Calculated properties

a Ge dangling bond (backed by three O) near the interface of GeO2 on Ge(001), 3.7 Å into the amorphous GeO2 from interface 2, total charge 0, reaction: Ge-H + H′2 → Ge-H′ + HH′ by DFT-HSE06 (remark: one path at one site in one model; the products have a lower arrangement; not checked against measurements) -> energy of the final state relative to the neutral passivated site alone and H2 in the gas 0.32 eV
N dangling bond (backed by two Al and one Ga) near the interface of Si<sub>3</sub>N<sub>4</sub> on the polar faces of Al<sub>0.25</sub>Ga<sub>0.75</sub>N, 0.8 Å into the Al0.25Ga0.75N from interface 2, the N face, (000-1), of Al0.25Ga0.75N against Si3N4, total charge 0, reaction: N-H + H′2 → N-H′ + HH′ by RPBE (remark: one path at one site in one model; an end point may not be fully relaxed; the path dips below its end; not checked against measurements) -> energy of the final state relative to the neutral passivated site alone and H2 in the gas 0.78 eV
Si dangling bond with two Si and one O back bonds near the Si(001)/HfO<sub>2</sub> interface, 0.6 Å into the Si from interface 2, the lower (001) face of Si against HfO2, total charge 0, reaction: Si-H + H′2 → Si-H′ + HH′ by HISS (remark: one path at one site in one model; the products have a lower arrangement; the same calculation in HSE06 missed its lab check) -> energy of the final state relative to the neutral passivated site alone and H2 in the gas 0.74 eV
threefold-coordinated Ga atom with one dangling bond and three N neighbours, near the interface between Si<sub>3</sub>N<sub>4</sub> and the polar faces of GaN, 0.6 Å into the GaN from interface 1, the Ga face, (0001), of GaN against Si3N4, total charge 0, reaction: Ga-H + H′2 → Ga-H′ + HH′ by r²SCAN+rVV10 (remark: one path at one site in one model; the H2 is bound to the site; the end is hardly a minimum; not checked against measurements) -> energy of the final state relative to the neutral passivated site alone and H2 in the gas 1.42 eV
O dangling bond (backed by one Si) near the interface of SiO2 on Si0.75Ge0.25(001) strained to Si, 5.3 Å into the amorphous SiO2 from interface 1, total charge 0, reaction: O-H + H′2 → O-H′ + HH′ by RPBE (remark: one path at one site in one model; the products have a lower arrangement; the same calculation in HSE06 missed its lab check) -> energy of the final state relative to the neutral passivated site alone and H2 in the gas 0.20 eV
near-interface As dangling-bond trap with Al, Ga and In back bonds (one of each) for Al<sub>2</sub>O<sub>3</sub> on As-terminated In<sub>0.5</sub>Ga<sub>0.5</sub>As(001), 1.0 Å into the In0.5Ga0.5As from interface 2, the lower As-terminated (001) face of In0.5Ga0.5As against Al2O3, total charge 0, reaction: As-H + H′2 → As-H′ + HH′ by HISS (remark: one path at one site in one model; an end point may not be fully relaxed; the path dips below its end; not checked against measurements) -> energy of the final state relative to the neutral passivated site alone and H2 in the gas 0.28 eV